Computed values

compound  space group  system  functional  scalar surface stress ½ Tr f (positive if tensile) [N/m]
Ba2Cu3O4Cl2(103) surface  I4/mmm, no. 139  outermost layer half a layer of Cu, subsurface O2Cl  r²SCAN  0.1
Hf4TiC5(100) surface  I4/m, no. 87  outermost layer half a layer of TiC, subsurface HfC  r²SCAN  0.8
LaAg8Al4(110) surface  I4/mmm, no. 139  outermost layer half a layer of Al, subsurface 2 Ag  r²SCAN  1.0
Sr4Ca5  I4/mmm  (101) surface, ending in half a plane of Sr2Ca over SrCa2  r²SCAN  0.2